formula, space group, case, functional, remark, result
α-In₂Se₃-like monolayer Ga₂S₃, -, "biaxial strain ε = -2%, relaxation started from a polar configuration, tetrahedrally coordinated metal below and octahedrally coordinated metal above", PBEsol, not checked against measurements, lattice parameter a 3.515 angstrom; height difference h between the uppermost and lowermost atomic planes 5.99 angstrom; height of the middle anion above the metals' mean 0.327 Å; OOP 2D polarization (positive when pointing up) -13.47 pC/m; electrostatic potential difference (top vacuum minus bottom vacuum) -1.521 V; mean in-plane 2D stress (positive if tensile) -3.22 N/m
gas-phase reaction Ru(CO)4(CNMe) → Ru(CO)4 + CNMe, -, CNMe: methyl isocyanide, PBE0-D3(BJ), -, length of the Ru-C bond to the dissociating ligand before dissociation 1.992 angstrom; total WMBO to the leaving ligand 0.66; relaxed force constant of the bond that breaks 226 N/m; q_Bader(leaving ligand) in the reactant 0.04 e; electronic dissociation energy to unrelaxed fragments 252 kJ mol⁻¹
"α-MoO₃ (010), clean surface", -, "ligand transfer O* + PCl3 → O-PCl2* + Cl*, which hands Cl to a top Mo atom (originally bonded to 6 O), 1.29 nm² supercell", RPBE//r2SCAN+rVV10, not checked against measurements; an electron probably moves on adsorption; the adsorbed molecule has all but reacted; the slab may be too thin; the surface has already gained unpaired spins, energy of adsorption before the reaction step (negative if bound) -0.07 eV
VCl4, P21/c, -, r2SCAN+rVV10//rev-vdW-DF2, not checked against measurements; open d shells are described poorly without a U, "Gibbs formation energy at 200 °C under 1 bar Cl₂, from solid V, harmonic phonons -1.174 eV per atom; Gibbs formation energy at 300 °C under 1 bar Cl₂, from solid V, harmonic phonons -1.121 eV per atom; Gibbs formation energy at 400 °C under 1 bar Cl₂, from solid V, harmonic phonons -1.067 eV per atom"
a-InGaZnO₄ with OH coverage of 6.9 nm⁻², -, "O atom (in Cl2HOZr; bonded to H and Zr, and to In of the surface) of the adsorbed product of the step O-ZrCl3* + H2O → O-ZrCl2(OH)* + HCl (earlier: ZrCl4 binds at O-H and loses Cl as HCl), adsorbate coverage of 0.86 per nm²", r2SCAN ΔSCF on r2SCAN+rVV10 geometries, "its lab check passed, but had no case like this; one small patch, and a learned potential made the glass; the surface is metastable, as it has a lower form; the product may have lower forms", O 1s core-electron binding energy (CEBE) from the adsorbate-free substrate's vacuum level on a scale anchored to one measured line 536.18 eV; O 1s core-level shift with respect to the substrate line 1.64 eV; initial-state component of the O 1s binding energy shift with respect to the substrate line 0.34 eV; final-state component of the O 1s CLS (referenced to the substrate line) 1.30 eV
second intermediate in Ga–Sb bond cleavage of GaCl₂(H₂O)-SbH₂ (GaSb cluster model) by HBr in water, -, "3 further explicit waters, etchant at 1 mol/L, its parts already together, a path on which the metal first binds the new group; at this point: with the bond whole and a new group other than water on the metal", ωB97M-V/SMD//B3LYP-D4, -, Wiberg bond order (WBO) of the gallium–antimony bond to the leaving group 0.79; IAO charge on the central Ga atom 0.55 e; leaving-antimony IAO charge 0.75 e; Wiberg index of the Ga–Br bond just formed 0.88
cyclic adsorbate CH₂CH₂CH₂CH₂CH on the Si termination of TiSi(210) (lattice constants a > c > b), -, -, r2SCAN+rVV10//rev-vdW-DF2, the same calculation in rev-vdW-DF2 missed its lab check, formation energy ΔE_f with respect to gaseous CH₄ and H₂ 4.05 eV
3C-silicon carbide, -, "Gd replacing C, net charge +3, off-centre Gd in the optimised geometry", r²SCAN, -, "length of each of the 2 shortest Gd–Si contacts, counting neighbors of Gd and of its unrelaxed position 2.43 angstrom; spring constant for stretching between gadolinium and each of the 2 closest silicon atoms adjacent to it or to its initial position 14.9 eV/Å²; length of each of the 4 shortest Gd–C contacts, counting neighbors of Gd and of its unrelaxed position 2.54 angstrom; spring constant for stretching between gadolinium and each of the 4 closest carbon atoms adjacent to it or to its initial position 3.3 eV/Å²; interatomic distance between Gd and the 3rd through 4th nearest of the silicon atoms neighboring it or its unrelaxed position 2.79 angstrom; stretching constant k(Gd–Si) for the 3rd–4th nearest Si among atoms neighboring Gd or its starting site 6.5 eV/Å²"
β-Si₃N₄(0001) terminated with 6.0 NH₂ and 6.0 NH groups per nm², -, "reaction Hf-N-H* + AlMe3 → Hf-N-AlMe2* + CH4 (next cycle's ligand exchange; following N-H* + HfCl4 → N-HfCl3* + HCl and then N-HfCl3* + NH3 → N-HfCl2(NH2)* + HCl and then N-HfCl2(NH2)* + NH3 → N-HfCl(NH2)2* + HCl and then N-HfCl(NH2)2* + NH3 → N-Hf(NH2)3* + HCl; the grafted Hf is bonded to one N and two NH2 of the surface), 1.50 nm² supercell", ωB97M-V//r2SCAN+rVV10, not checked against measurements, "energy of adsorption before reaction, with negative values for bound states -1.93 eV; overall reaction energy, from separated reactants to separated products -2.33 eV; overall reaction energy at the best site found, separated reactants to separated products -2.46 eV; energy of the adsorbed products relative to the separated reactants, before desorption -2.49 eV; product desorption energy 0.16 eV"
amorphous gallium zinc oxide with an atomic Ga:Zn ratio of 1:5, -, "Zn atom (bonded to 4 O at 1.96 to 2.03 Å) (the lower in coupling of 2 such), defect-free quenched configuration #1", r2SCAN with semicore states, such values missed their lab check; a learned potential made the glass, ⁶⁷Zn NMR quadrupolar coupling parameter C_Q -18.8 MHz
surface reaction NbCl₅_ads + Si_ads → NbCl₄_ads + SiCl_ads on Si-terminated NbSi₂(101̄2), -, -, RPBE//rev-vdW-DF2, the saddle has no imaginary mode on a rigid slab, activation energy relative to the separately adsorbed reactants 1.40 eV
amorphous Al₂O₃ with 7.2×10¹⁴ OH/cm², -, "reaction WOCl4 → WOCl3* + Cl* (with one of the surface's O pulled off it and onto the W in the product's settled form), surface cell area 1.11 nm²", ωB97M-V//r2SCAN+rVV10, r2SCAN+rVV10 missed its lab check on barriers; a higher saddle may lie on the way; includes a surface proton's move; one patch of a glass that a learned potential made; other bonds change too; the slab has a lower form, reaction barrier from the adsorbed state 0.64 eV
O_i in a-In-Zn-O (In:Zn = 1:3), -, "at a site where it rests at charge 0 as a peroxide ion, with O bonded to Zn at 2.06 Å, Zn at 2.06 Å, In at 2.40 Å, and O bonded to Zn at 1.96 Å, Zn at 2.16 Å, Zn at 2.24 Å, Fermi level at the conduction band minimum, against ½O2", r²SCAN, "a learned potential made the glass; not checked against measurements, and a related check on crystals missed; a single hole may be bound too weakly; one site in one model; a lower form of another sort isn't counted; the holes would rather be in the valence band", E_f (q = -1) 0.91 eV
a single Ir adatom on W(110) under 3% of biaxial tension, -, -, transition-state theory on r2SCAN+rVV10, not checked against measurements, single-path hopping rate in the most favorable direction at 25 °C 0.0017 s⁻¹; single-path hopping rate in the most favorable direction at 100 °C 1.5 s⁻¹; single-path hopping rate in the most favorable direction at 250 °C 3300 s⁻¹; single-path hopping rate in the most favorable direction at 400 °C 240000 s⁻¹
"Ge(001)-(2×1):Cl surface, apart from the reacting sites", -, "reaction H* + H* → H2(g) (recombinative desorption) at the two atoms of one dimer (Ge-H and Ge-H), 2.56 nm² supercell", HSE06-D3(BJ)//r2SCAN+rVV10 with a ωB97M-V cluster correction, not checked against measurements, "energy change of reaction, final state = separated products 1.49 eV; ΔE_r to the adsorbed product state, prior to desorption 1.32 eV; product desorption energy 0.17 eV"
"a 2-atom Ta cluster on bare NiSi(010), in the setting Pnma, whose b is the shortest axis", -, "lowest form found, including any reaction with the surface", r2SCAN+rVV10, "may include a change of the surface itself; it reacts with the surface, and a lower structure may well be missing; the thin slab distorts; the surface is metastable, as it has a lower form", "r_min(Ta-Ta) within the cluster 2.85 angstrom; d_min to surface Ni 2.48 angstrom; Σq_Bader over the cluster atoms 1.92 e; total Hirshfeld spin moment of the cluster 0.0 μ_B; cluster–support adhesion energy, E_adh (gas-phase cluster fixed in the adsorbed geometry as reference, positive for binding) 13.49 eV"